Simulation summary

formula, space group, system, functional, remark, transverse speed of sound in a polycrystal [km/s], elastic Debye temperature [K], measured
trigonal MoFeGaC, "P3̄m1, #164", -, PBEsol, -, 3.297, 483.8, -
rhombohedral Hf₃TiFe₈, "R3m, #160", -, PBEsol, doubtful, 2.825, 396.8, -
tetragonal CrRu₂ZnN, "P4/mmm, #123", -, r2SCAN, -, 3.647, 522.4, -
VIr4Co3, I4/mmm, -, PBEsol, -, 3.297, 469.9, -
orthorhombic CaSn₂Te₃, "Immm, #71", -, r2SCAN, -, 2.158, 222.9, -
monoclinic Hg₃PI₃, "Pm, #6", on the lattice of Hg3AsI3, PBEsol, -, 0.983, 98.44, -
CuPt-ordered In₂PAs, "R3m, #160", -, GFN1-xTB (tight binding), -, 1.949, 217.0, -
hexagonal Cr₃AlN₂, "P6₃/mmc, #194", -, r2SCAN, -, 4.924, 732.8, -
monoclinic ZrPtNi₃Pd, "Cm, #8", Cm order with 42% unlike pairs, EAM (force field), -, 1.706, 239.7, -
orthorhombic Cu₂GaAlSe₄, "Ama2, #40", -, PET-OMat-S (machine-learned potential), -, 2.245, 264.9, -
orthorhombic MnZn₃Te₂Se₂, "Cmm2, #35", -, r2SCAN, not the ground state, 1.994, 221.7, -
CuAgCdSiSe2Te2, Aem2, -, PET-OMat-S+D3(BJ) (machine-learned potential), -, 1.647, 185.9, -
RbKCdO2, I4mm, -, PBEsol, -, 1.810, 213.1, -
orthorhombic Ta₂Ni₃PdAu₂, "Ibam, #72", Ibam order with 50% unlike pairs, EAM (force field), -, 1.571, 215.8, -
Mn3Fe3PdNi, Cmcm, -, MACE-MPA-0 (machine-learned potential), -, 2.462, 352.4, -
triclinic MgAg₂GeTe₄, "P1, #1", -, PET-OMAD-S (machine-learned potential), -, 1.590, 169.1, -
monoclinic KNiSbBr₂Cl₄, "C2, #5", -, PBEsol, -, 1.017, 111.1, -
triclinic Y₂SnTe₄, "P1, #1", P1 order, PET-OMAD-S (machine-learned potential), -, 1.696, 174.2, -
tetragonal Pt₅Co₂Sn, "I4/mmm, #139", -, r2SCAN, -, 1.907, 260.0, -
CoRh4, I4/m, -, r2SCAN, -, 3.132, 439.3, -
orthorhombic K₂SiAs₂, "Ibam, #72", -, PBEsol, -, 1.953, 210.9, -
NaPrRuH6, P42/mmc, -, PET-OMat-S (machine-learned potential), -, 2.401, 361.4, -
triclinic SrCaSnGeSe₄, "P1̄, #2", -, PET-OMAD-S (machine-learned potential), -, 2.266, 251.0, -
tetragonal HfFeRhIn, "P4̄2m, #111", -, MACE-MPA-0 (machine-learned potential), -, 2.312, 304.1, -
GdSiO, C2/m, -, r2SCAN, -, 3.276, 414.4, -
tetragonal SiSn, "I4̄, #82", -, PBEsol, -, 2.885, 319.6, -
Au5NiSb, P4/mmm, on the lattice of Au5NiAs, HSE06, doubtful, 1.226, 158.9, -
orthorhombic TaVAl₆, "Cmmm, #65", -, PET-OMAD-S (machine-learned potential), -, 4.079, 543.8, -
orthorhombic Al₂SiO₅, "Cmcm, #63", -, HSE06, -, 5.946, 941.4, "Al2SiO5 (andalusite, Pnnm): transverse speed of sound = 5.572 km/s (single crystal, Reuss average of single-crystal stiffnesses, Brillouin scattering); Al2SiO5 (sillimanite, Pnma): Debye temperature = 772 K (from elastic constants)"
monoclinic La₄Pd₃Rh, "Cm, #8", Cc order, PET-MAD-S 1.6 (machine-learned potential), -, 1.300, 150.4, -
orthorhombic InAl₃AsSb₃, "Pmm2, #25", -, PBEsol, -, 2.461, 266.3, -
monoclinic Rb₂LaBiTe₄, "P2/m, #10", at 1 GPa, PBEsol, -, 1.653, 164.0, -